| Crystal | System | Theory | Remark | Log10 of the uptake rate on W(110) over that on SiO2 (150 °C) |
|---|---|---|---|---|
| bare W(110) as against amorphous SiO₂ with 4.1 × 10¹⁴ OH/cm² | initial uptake of bis(cyclopentadienyl)dimethylhafnium after the inhibitor acetylacetone (enol) (100 Pa; a layer with a one-molecule gap in each cell wherever it stays), p_precursor = 10 Pa | transition-state theory on optB88-vdW//r2SCAN+rVV10 (no better than guessing on published processes) | r2SCAN+rVV10 missed its lab check on sticking probabilities; first steps on ideal surfaces, not a film's selectivity; one patch of a glass that a learned potential made; the slab has a lower form; this approach missed its lab check on selectivity; uptake on W(110) is rough | 0.0 |